DFT results

formula & space group & system & theory & net magnetization [Bohr magnetons per atom] \\
\hline
monoclinic FeTaTe$_3$ & P2$_1$/m, no. 11 & atomically thin sheet, 2-layer stack & BEEF-vdW & 0.4 \\